| Crystal | Space group | Case | Theory | Remark | Work function [eV] |
|---|---|---|---|---|---|
| tetragonal Au1 Cu1 Ge2 Sr1(100) slab | I-4m2, no. 119 | thickness t = 6.5 Å | HSEsol | - | 3.94 |
| tetragonal Au2 Mg3 Pt1(101) slab | P4/mmm, no. 123 | thickness t = 6.0 Å | PBEsol | - | 3.89 |
| trigonal Mg1 Si2 Sr1 Zn2(11-20) slab | P-3m1, no. 164 | thickness t = 8.4 Å | r²SCAN | - | 3.35 |
| Zr3PdZn2 | P4/mmm | (101) surface, 12.5 Å film | r²SCAN | - | 3.95 |
| hexagonal Cu4 La1 Sc1(10-10) slab | P6/mmm, no. 191 | thickness t = 11.0 Å | r2SCAN+rVV10 | - | 4.13 |
| tetragonal Co1 O6 Os1 Sr2(100) slab | I4/m, no. 87 | thickness t = 11.0 Å | PBEsol | doubtful | 4.52 |
| Pd5 Pt4 Zn4 | - | (110) slab, slab thickness of about 14 Å, surface indexed in the ordered cell | r²SCAN | - | 4.97 |
| Ru5Ir | P-62m | (10-10) surface, 4.0 Å film | SCAN+rVV10 | - | 4.48 |
| tetragonal Ru1 Si3 Th1(100) slab | I4mm, no. 107 | thickness t = 6.3 Å | PBEsol | - | 4.07 |
| PdCu4 | C2/m | (010) surface, 3.7 Å film | PBEsol | doubtful | 4.91 |
| orthorhombic ordered W0.5Mo0.5C(100) slab | Imm2, no. 44 | thickness t = 4.3 Å | r2SCAN+rVV10 | - | 4.49 |
| tetragonal Al5 Ba1 Sc4(110) slab | P4/mmm, no. 123 | thickness t = 9.8 Å | PBEsol | - | 3.11 |
| monoclinic C1 Ge1 Si1(010) slab | Cm, no. 8 | thickness t = 9.9 Å | optB88-vdW | doubtful: the cells may differ in a second way, such as a distortion that only some of them made, so their differences needn't come from the stated change | 4.90 |
| monoclinic N5 O1 Zr6(010) slab | C2/m, no. 12 | thickness t = 4.8 Å | PBEsol | - | 3.54 |
| hexagonal In1 Pd2 Sr1(11-20) slab | P6_3/mmc, no. 194 | thickness t = 9.2 Å | GAM | - | 3.47 |
| monoclinic N6 Y1 Zr5(010) slab | C2/m, no. 12 | thickness t = 4.9 Å | PBEsol | - | 3.14 |
| hexagonal Al1 Cu11(10-10) slab | P-62m, no. 189 | thickness t = 3.8 Å | r²SCAN | doubtful | 4.42 |
| hexagonal IrB (iridium monoboride) | P-6m2, no. 187 | (11-20) slab, thickness t = 10.6 Å | SOGGA | - | 5.36 |
| hexagonal Bi1 In1 O2(10-10) slab | P6_3/mmc, no. 194 | thickness t = 14.5 Å | r2SCAN+D3(BJ) | - | 4.12 |
| W2IrRh | - | (110) film, about 8 Å thick, with Co for the outermost Rh | r²SCAN | doubtful: the cell isn't fully relaxed | 4.61 |
| Ti2CoZn | P4/mmm | (110) surface, 10.6 Å film | r2SCAN+rVV10 | - | 4.36 |
| tetragonal La1 O2 Te1 Y1(100) slab | I4mm, no. 107 | thickness t = 6.0 Å | r²SCAN | - | 3.32 |
| tetragonal Mg5 Y1(101) slab | P4/mmm, no. 123 | thickness t = 13.3 Å | r2SCAN+D3(BJ) | - | 3.62 |
| In3GaSe3S | - | Sn substituting for Ga in a sheet, 1 in 4 | PBEsol | - | 4.57 |
| orthorhombic Ni1 Ti1(100) slab | Pnma, no. 62 | thickness t = 10.2 Å | LDA | - | 3.56 |
| orthorhombic Ge1 In4 S3(100) slab | Pmmn, no. 59 | thickness t = 8.3 Å | optPBE-vdW | - | 4.22 |
| Ti2Rh | Cmcm | (001) surface, 10.9 Å film | PBEsol | - | 4.40 |
| hexagonal Al3 Nb2 Pt1(10-10) slab | P6_3/mmc, no. 194 | thickness t = 9.0 Å | PBEsol | - | 4.06 |
| monoclinic Cl2 Co1 S2(001) slab | C2/m, no. 12 | thickness t = 13.9 Å | PBEsol | - | 5.80 |
| Fe3 Pd1 Pt2 | - | (101) slab, ~10 Å slab cut parallel to {301} of the tetragonal parent structure, with Co occupying the outermost Pt sites | r²SCAN | - | 4.31 |
| Pd2B | Pnnm | (110) surface, 10.4 Å film | MGGAC | - | 4.38 |
| tetragonal Hf2 Sc1 Si2(100) slab | P4/mbm, no. 127 | thickness t = 10.5 Å | r²SCAN | - | 3.69 |